Computed values

Compound	Symmetry	Functional	Result
Zr2NbSi	I-4	r2SCAN	heat of formation -0.5 eV atom⁻¹
CsScTe3	P21/c	r2SCAN	cell volume per atom 40 Å^3/atom
cubic GaIn2NaF6	#225	HSE06	calculated bandgap energy 4.0 eV
Pb3TeO4I2	Amm2	DD-r²SCANH with spin-orbit coupling	calculated bandgap energy 2.6 eV
rhombohedral Ba2PI	#166	HSE06	calculated bandgap energy 2.0 eV
tetragonal CaSb3O4Br3	#107	HSE06	calculated smallest direct gap 1.92 eV
trigonal CuNiLi5Si2	#156	PBEsol, harmonic	lowest Γ-point optical phonon frequency (PBEsol, negative if imaginary) 92 1/cm; ω_max(Γ) (PBEsol, no NAC) 482 1/cm; lowest phonon frequency at cell-doubling q-points (PBEsol, negative if imaginary) 55 1/cm; most negative phonon frequency (PBEsol, 0 if no imaginary modes) 0 1/cm; maximum lattice vibrational frequency at the PBEsol level 496 1/cm; centroid of the PBEsol phonon density of states 288 1/cm
trigonal Li3K2Sb	#156	r2SCAN	heat of formation -0.4 eV atom⁻¹
tetragonal Fe2NaAs2	#139	r2SCAN	cell volume per atom 19 Å^3/atom
monoclinic SnScCl4F	#5	r²SCAN+rVV10	cell volume per atom 24 Å^3/atom
hexagonal Rh3NaB2	#191	r2SCAN	mass density 7.68 g/cm3; energy above the convex hull of competing phases -44 meV per atom; E_coh per atom 5.35 eV atom⁻¹; density of states at the Fermi level 0.27 per eV per atom
orthorhombic Hg2AsBr	#51	r²SCAN+rVV10	cell volume per atom 30 Å^3/atom